Simulation summary

crystal; symmetry; system; functional; remark; result; experiment
LaYRuPd; F-43m; -; MACE-MPA-0 (machine-learned potential); -; "shear modulus (Hill average) 20.31 GPa; Young's modulus (Hill average) 56.34 GPa; elastic constant C11 120.8 GPa; elastic constant C12 64.09 GPa; elastic constant C44 16.22 GPa; Poisson's ratio (Hill average) 0.387"; -
PdSe; P42/mmc; (101) surface, 6.3 Å film; PBEsol; -; surface energy 0.51 J/m²; -
SrPt₂InSb(010) slab; P2₁/m; 9.0 Å film; PBEsol; -; surface energy 0.86 J/m²; -
Sr₂MoAgO₆; C2/m; -; PBEsol; -; volume 13.5 Å³ per atom; -
2H-WSe₂; -; Fe substituting for W (Fe_{W}), 1 in 8; r2SCAN+rVV10; -; "net spin moment of the cell 2 μB; largest spin moment on one atom 2.542 μB"; -
Sc₃Ir₂In₃; -; film with its surfaces parallel to the (10-10) planes, about 13 Å thick (on the ordered crystal's own axes), with Hf for the outermost Sc; PBEsol; -; density of states within about 0.2 eV of the Fermi level 0.742 states/eV per atom; -
Au₃CuSn₄; P-3m1; Bi substituting for Sn (Bi_{Sn}) (site 1 of 4), 1 in 24; PBEsol; -; substitution energy 0.38 eV; -
Ir₃CuZn₄; I4/mmm; Li substituting for Zn (Li_{Zn}), 12.5% Li; SOGGA; -; density of states within about 0.4 eV of the Fermi level 0.516 states/eV per atom; -
Na4GeO4; P-1; S substituting for O (site 2 of 4), 1 in 16; HSE06; -; substitution energy 2.09 eV; -
SrLaAgS2Te; Cmcm; Bi substituting for Te, 16.7% Bi; HSE06; doubtful: the cells may be in different spin or electronic states, so their differences needn't come from the stated change; "calculated widest gap near the Fermi level 0.667 eV; net spin moment of the cell 1 μB; largest spin moment on one atom 0.232 μB"; -
Ti4Ru; P-1; -; r²SCAN; -; volume 16.1 Å³ per atom; -
MgHg₂SSe₂; Cm; -; PBEsol; -; volume 26.8 Å³ per atom; -
La₂RuPt₃As₄; P-4m2; neutral missing Pt atom (v_{Pt}) (5-fold site), 30-atom cell; PBEsol; -; density of states within about 0.4 eV of the Fermi level 0.553 states/eV per atom; -
SnGeSi₄; P-3m1; neutral missing Si atom (v_{Si}) (site 3 of 4), 36-atom cell; r²SCAN; -; density of states within about 0.4 eV of the Fermi level 0.174 states/eV per atom; -
Ca₅Ir₃O₁₂; P-62m; Fe substituting for Ir (Fe_{Ir}), 1 in 6; PBEsol; -; "spin polarisation near the Fermi level 4.06 %; net spin moment of the cell 2.027 μB; largest spin moment on one atom 3.102 μB"; -
RaB₂PbO₆; R-3; neutral H interstitial (Hᵢ), 40-atom cell; r²SCAN; doubtful: two programs disagree under PBEsol; largest spin moment on one atom 0.713 μB; -
Y₄AsSe₃; Pm-3m; Te substituting for Se (Te_{Se}), 1 in 12; r²SCAN; -; substitution energy 1.26 eV; -
Pt₈Ge; I4/mmm; -; MACE-MPA-0 (machine-learned potential); -; formation energy -0.10 eV per atom; -
HfCo₃Al₂; P-3m1; neutral Hf-on-Al antisite (Hf_{Al}) (next to 3 Al, 8 Co and 3 Hf), 36-atom cell, from the pure elements; PBEsol; -; formation energy 0.79 eV; -
La₄Cu₃Bi₈; P-4m2; neutral missing Cu atom (v_{Cu}) (site 2 of 3), 30-atom cell, from the pure elements; LDA; doubtful: it includes the strain energy of another functional's geometry; formation energy -0.08 eV; -
Sb₄SSeTe₄; Cm; -; LAK; doubtful: it includes the strain energy of another functional's geometry; formation energy -0.05 eV per atom; -
ScPtNiGa(11-20) slab; P-6m2; 10.4 Å film; HSE06; -; calculated band gap 0.00 eV; -
BaTiO₃; Pm; Ge substituting for O (Ge_{O}) (next to 1 Ti), 1 in 18; GAM; -; "calculated widest gap near the Fermi level 1.378 eV; calculated gap between filled and empty levels 0.285 eV"; undoped BaTiO3 (P4mm): band gap = 3.23 eV
In₃AlAs₂Sb₂(11-20) slab; P3m1; 10.9 Å film; LDA; -; calculated band gap 0.65 eV; -